Simulation summary

Sn2Ge5Si5 (P3m1)
functional: MACE-MPA-0 (machine-learned potential)
E_form: 0.08 eV/atom

NaScSi2O6 pyroxene
functional: DFT (PBE)
E_form: -2.88 eV/atom

Sn8STe7 (Pmmm)
functional: revTPSS
remark: doubtful: it includes the strain energy of another functional's geometry
E_form: -0.33 eV/atom

ZnMnF5 (C2/c)
functional: PBE+U
E_form: -2.68 eV/atom